Calculated properties

We ran HSE06 + transition-state theory with r2SCAN prefactors on amorphous indium gallium zinc oxide (In:Ga:Zn = 5:1:3 in atomic ratio) with interstitial hydrogen (N = 168 atoms, sample 6) (remark: a learned potential made the glass; the activation energy is too high, to judge by measurements) and found that its E<sub>a</sub> from an Arrhenius fit of the defect diffusivity over 100–400 °C, charge state +1 is 1.34 eV and its log10 of the diffusion pre-exponential factor D<sub>0</sub> in cm²/s, charge state +1, 100 to 400 °C is -0.9.
When V_O in a-Ga-Zn-O (Ga:Zn = 1:1) (N = 162 atoms, sample 2) is calculated with HSE06 (relaxed in HSE06) + transition-state theory with r2SCAN prefactors (remark: a learned potential made the glass; not checked against measurements; corrected for the glass's own relaxation), the E<sub>a</sub> from an Arrhenius fit of the defect diffusivity over 100–400 °C, charge state +2 is 1.75 eV and the log10 of the diffusion pre-exponential factor D<sub>0</sub> in cm²/s, charge state +2, 100 to 400 °C is -2.1.
When H_i in a-In-Zn-O (In:Zn = 2:1) (N = 168 atoms, sample 7) is calculated with HSE06 + transition-state theory with r2SCAN prefactors (remark: a learned potential made the glass; the activation energy is too high, to judge by measurements), the E<sub>a</sub> from an Arrhenius fit of the defect diffusivity over 100–400 °C, charge state +1 is 1.21 eV and the log10 of the diffusion pre-exponential factor D<sub>0</sub> in cm²/s, charge state +1, 100 to 400 °C is -1.8.
When hydrogen interstitial (H_i) in low-density amorphous InGaZnO<sub>4</sub>, density 5.24 g/cc (sample-averaged value) is calculated with r2SCAN + transition-state theory (remark: a learned potential made the glass; the activation energy is too high, to judge by measurements), the E<sub>a</sub> from an Arrhenius fit of the defect diffusivity over 100–400 °C, charge state +1 is 1.21 eV.
We ran HISS + transition-state theory with r2SCAN prefactors on amorphous indium gallium zinc oxide (In:Ga:Zn = 3:1:2 in atomic ratio) with interstitial hydrogen (N = 168 atoms, sample 4) (remark: a learned potential made the glass; the activation energy is too high, to judge by measurements) and found that its E<sub>a</sub> from an Arrhenius fit of the defect diffusivity over 100–400 °C, charge state +1 is 1.25 eV and its log10 of the diffusion pre-exponential factor D<sub>0</sub> in cm²/s, charge state +1, 100 to 400 °C is -0.9.
When V_O in a-In-Ga-O (In:Ga = 2:1) (N = 180 atoms, sample 7) is calculated with DD-PBE0 + transition-state theory with r2SCAN prefactors (remark: a learned potential made the glass; not checked against measurements; corrected for the glass's own relaxation), the E<sub>a</sub> from an Arrhenius fit of the defect diffusivity over 100–400 °C, charge state +2 is 1.39 eV and the log10 of the diffusion pre-exponential factor D<sub>0</sub> in cm²/s, charge state +2, 100 to 400 °C is -0.6.
When H_i in a-In-Zn-O (In:Zn = 1:5) (N = 150 atoms, sample 4) is calculated with r2SCAN + transition-state theory (remark: a learned potential made the glass; the activation energy is too high, to judge by measurements), the E<sub>a</sub> from an Arrhenius fit of the defect diffusivity over 100–400 °C, charge state +1 is 0.97 eV and the log10 of the diffusion pre-exponential factor D<sub>0</sub> in cm²/s, charge state +1, 100 to 400 °C is -3.1.
When V_O in a-Ga-Zn-O (Ga:Zn = 1:2) (N = 156 atoms, sample 6) is calculated with HSE06 + transition-state theory with r2SCAN prefactors (remark: a learned potential made the glass; not checked against measurements), the E<sub>a</sub> from an Arrhenius fit of the defect diffusivity over 100–400 °C, charge state +2 is 1.09 eV and the log10 of the diffusion pre-exponential factor D<sub>0</sub> in cm²/s, charge state +2, 100 to 400 °C is -1.5.
When V_O defect in amorphous In<sub>2</sub>O<sub>3</sub> (N = 180 atoms, sample 7) is calculated with HSE06 + transition-state theory with r2SCAN prefactors (remark: a learned potential made the glass; not checked against measurements; corrected for the glass's own relaxation), the E<sub>a</sub> from an Arrhenius fit of the defect diffusivity over 100–400 °C, charge state +2 is 1.65 eV and the log10 of the diffusion pre-exponential factor D<sub>0</sub> in cm²/s, charge state +2, 100 to 400 °C is 0.3.
We ran HISS + transition-state theory with r2SCAN prefactors on V_O in a-Ga-Zn-O (Ga:Zn = 1:5) (sample-averaged value) (remark: a learned potential made the glass; not checked against measurements) and found that its E<sub>a</sub> from an Arrhenius fit of the defect diffusivity over 100–400 °C, charge state +2 is 1.62 eV.
We ran DD-PBE0 + transition-state theory with r2SCAN prefactors on an O vacancy in amorphous In-Zn oxide (In:Zn = 1:1) (mean over samples) (remark: a learned potential made the glass; not checked against measurements) and found that its E<sub>a</sub> from an Arrhenius fit of the defect diffusivity over 100–400 °C, charge state +2 is 1.21 eV.
We ran HSE06 (relaxed in HSE06) + transition-state theory with r2SCAN prefactors on V_O in a-In-Zn-O (In:Zn = 1:3) (N = 153 atoms, sample 7) (remark: a learned potential made the glass; not checked against measurements; corrected for the glass's own relaxation) and found that its E<sub>a</sub> from an Arrhenius fit of the defect diffusivity over 100–400 °C, charge state +2 is 1.20 eV and its log10 of the diffusion pre-exponential factor D<sub>0</sub> in cm²/s, charge state +2, 100 to 400 °C is -2.1.